We ran r2SCAN+rVV10 on a gain peak (mostly the O-H stretch of hydrogen-bonded OH bonded to Si; the higher in wavenumber of 2 such) in the infrared difference spectrum (after less before, reacting groups only, field normal to the surface, 20 cm-1 line width) of the step O-H* + SiMe3(NMe2) → O-SiMe3* + HNMe2 on α-quartz SiO$_2$(0001) surface with 9.7 geminal silanols/nm² (1.4 nm² cell) (remark: such values missed their lab check in r2SCAN+rVV10; the product may have lower forms) and found that its harmonic wavenumber is 3511 cm-1.
When the band of the symmetric Ge-H stretch of GeH2 bonded to two Ge (one mode per cell) at the reacting site after the step Ge2H6(g) → Ge2H5* + H* (at the two atoms of one dimer (bare Ge and bare Ge)) on Si (001) (2×1 phase, H-capped elsewhere) (2.4 nm² cell) is calculated with rev-vdW-DF2 (remark: the product may have lower forms), the harmonic wavenumber is 2017 cm-1.